Calculated properties

formula & symmetry & case & theory & result & experiment \\
\hline
Au2InBi2 & P6_3/mmc & under an applied pressure of 6 GPa & r²SCAN & lattice constant a 4.632 Å; lattice constant c 13.22 Å; density 12.52 g/cm³; mean distance to the nearest neighbour 2.808 Å; shortest distance from In to its first shell of neighbours 2.994 Å; longest distance from In to its first shell of neighbours 2.994 Å & - \\
hexagonal diamond Si & P63/mmc & - & r²SCAN & lattice constant a 3.832 Å; lattice constant c 6.342 Å; density 2.313 g/cm³; mean distance to the nearest neighbour 2.353 Å; shortest distance from Si to its first shell of neighbours 2.353 Å; longest distance from Si to its first shell of neighbours 2.371 Å & a = 3.8, c = 6.28 Å (Si(IV), hexagonal hP4, 293 K, metastable phase); Si (phase not stated): density 2.33 g/cm³ (p+ diffused layer) \\